## gallium arsenide (GaAs) in F-43m, (110) cleavage through a layer of interstitial H, hydrogen sheet of 4.4 atoms per nm², i.e. 1 per primitive 1×1 cell, uncharged cell, split between atomic planes separated by 2.00 Å, each half ending in gallium and arsenic
r2SCAN results
remark: not checked against measurements; the guests' form in the crystal is probably only metastable
change in relaxed cleavage energy per hydrogen atom (energy of segregation from the crystal to the cleaved surface, negative means embrittlement): -1.22 eV
relative change in relaxed work of separation with respect to the pure crystal: -60.3 %
Griffith work of fracture after relaxation (both fracture surfaces together): 0.566 J/m^2